First-principles data

Within r²SCAN+rVV10, the band of the Si-O stretch of O bonded to Ru and Si (one mode per cell) at the reacting site after the step O-Ru(C5H5)(CO)2* + H2O → O-Ru(OH)(CO)2* + CpH (earlier: RuCpEt(CO)2 binds at O-H and loses Et as C2H6) on low-cristobalite SiO2(101) (single-silanol coverage: 4.9 nm⁻²) (cell covering 1.6 square nanometres) (remark: such values missed their lab check in r2SCAN+rVV10; the product may have lower forms) is found to have a harmonic wavenumber of 1014 cm-1.